Crystal	Space group	Method	Remark	Relative energy E_rel (reference: P4/nmm structure) [meV atom⁻¹]
NaHSe	C2/m	HSE06+D3(BJ)	doubtful: it includes the strain energy of another functional's geometry	52.10
CoNi	Pm-3m	PBEsol+SOC	doubtful: it includes the strain energy of another functional's geometry	177.0
SnS	Pmn2₁	LDA	doubtful: it includes the strain energy of another functional's geometry	-100.3
CoNiCu	P3m1	LDA	doubtful: it includes the strain energy of another functional's geometry	52.74
PbO	F4̄3m	optB88-vdW	-	174.8
WC	P6₃/mmc	HSE06	doubtful: it includes the strain energy of another functional's geometry	-243.3